Simulation summary

With HSE06, we obtain for a N_Ga center in GaN (gallium nitride) (charge +3, spin 1/2, about Cs symmetry, nucleus: Ga with 4 N at 1.93 to 1.95 Å, 1.95 Å from the atom with the most spin) a CQ(⁶⁹Ga) of 13.5 MHz, an EFG asymmetry parameter η of 0.49, an atomic spin population (Voronoi partitioning) of -0.002 electrons, a local s-channel spin population (PAW-sphere projection) of -0.005 electrons, a p-projected spin magnetization within the atom's PAW sphere of -0.010 electrons and a d-orbital spin population in the atom's PAW sphere of 0.010 electrons. With HSE06, we obtain for a N_O center in beta-Ga2O3 (C2/m) (charge 0, spin 1/2, on the O site with 3 Ga at a mean 1.87 Å, about Cs symmetry, nucleus: Ga with 4 O at 1.83 to 1.86 Å, 3.39 Å from the atom with the most spin, mean of 2 alike) (remark: the sign means little, as η is near 1) a CQ(⁶⁹Ga) of 14.5 MHz and an EFG asymmetry parameter η of 0.96. Calculations on the (H_i + V_Ga) complex in InGaZnO4 (indium gallium zinc oxide) (P2/m) (Ga and Zn ordered in rows, charge -1, spin 1/2, about C1 symmetry, nucleus: Ga with 5 O at 1.89 to 2.15 Å, 3.86 Å from the atom with the most spin) with HSE06 (remark: this charge is never the stable one) yield a CQ(⁶⁹Ga) of 6.72 MHz, an EFG asymmetry parameter η of 0.58, an atomic spin population (Voronoi partitioning) of 0.001 electrons, a local s-channel spin population (PAW-sphere projection) of -0.001 electrons, a p-projected spin magnetization within the atom's PAW sphere of 0.001 electrons and a d-orbital spin population in the atom's PAW sphere of 0.001 electrons.